Simulation summary

[TM] NbVIr2 (P4/mmm, tetragonal): density of states within about 0.2 eV of the Fermi energy = 0.860 states/eV per atom, mean carrier speed at the Fermi energy = 4.190 10⁵ m/s
[HSE06] Ti4WNi3 (P4/mmm, tetragonal): density of states within about 0.2 eV of the Fermi energy = 0.783 states/eV per atom
[HSE06] TaNbMoP3 (Cm, monoclinic): density of states within about 0.2 eV of the Fermi energy = 0.313 states/eV per atom
[r²SCAN] AgY2Sc (P4/mmm, tetragonal), with the lattice vectors of MgY2Sc: density of states within about 0.2 eV of the Fermi energy = 1.642 states/eV per atom, mean carrier speed at the Fermi energy = 2.066 10⁵ m/s, orientationally averaged unscreened plasma frequency = 3.029 eV, in-plane Drude plasma frequency = 3.210 eV, free-carrier plasma energy in the c direction = 2.630 eV, direction-averaged ρλ = 13.23 10⁻¹⁶ Ω m²
[PBEsol] Ga2Al3N3As2 (Imm2, orthorhombic): density of states within about 0.2 eV of the Fermi energy = 0.102 states/eV per atom, isotropic shear modulus μ (Hill approximation) = 60.65 GPa, Young's modulus (Voigt–Reuss–Hill average) = 155.9 GPa, polycrystalline Poisson's ratio ν (Hill average) = 0.285, empirical-model Hv = 9.158 GPa, aggregate compressional wave velocity VP = 6.592 km s⁻¹
[PBEsol] AgInSb (P4/nmm, tetragonal): density of states within about 0.2 eV of the Fermi energy = 0.422 states/eV per atom, orientationally averaged unscreened plasma frequency = 6.852 eV, direction-averaged ρλ = 12.17 10⁻¹⁶ Ω m², in-plane ρλ product = 11.59 10⁻¹⁶ Ω m², c-axis resistivity scaling figure of merit (ρ0λ) = 13.53 10⁻¹⁶ Ω m²
[optB86b-vdW] Ba2NiAuAs2 (P-6m2, hexagonal): density of states within about 0.2 eV of the Fermi energy = 0.603 states/eV per atom
[r²SCAN+SOC] V2Os (P-3m1, trigonal), with the lattice vectors of Nb2Os: density of states within about 0.2 eV of the Fermi energy = 0.627 states/eV per atom
[r²SCAN+SOC] MoNi (P4/mmm, tetragonal): density of states within about 0.2 eV of the Fermi energy = 1.068 states/eV per atom
[PBEsol] dicalcium cuprate (Ca2CuO3) (Immm, orthorhombic), (100) biaxial strain, ε = -1%: density of states within about 0.2 eV of the Fermi energy = 0.114 states/eV per atom, strain-induced change in total energy = 2.927 meV per atom, ⟨σ∥⟩ (tension positive) = -3.901 GPa
[PBEsol] Sc2HfN3 (Immm, orthorhombic): density of states within about 0.2 eV of the Fermi energy = 0.176 states/eV per atom, isotropic shear modulus μ (Hill approximation) = 182.9 GPa, Young's modulus (Voigt–Reuss–Hill average) = 436.5 GPa, polycrystalline Poisson's ratio ν (Hill average) = 0.193, aggregate compressional wave velocity VP = 7.913 km s⁻¹, polycrystalline shear wave velocity = 4.880 km s⁻¹
[PBEsol] Li2Cu (I4/mmm, tetragonal): density of states within about 0.2 eV of the Fermi energy = 0.375 states/eV per atom, mean carrier speed at the Fermi energy = 6.988 10⁵ m/s, orientationally averaged unscreened plasma frequency = 7.229 eV, in-plane Drude plasma frequency = 7.720 eV, free-carrier plasma energy in the c direction = 6.132 eV, direction-averaged ρλ = 8.265 10⁻¹⁶ Ω m²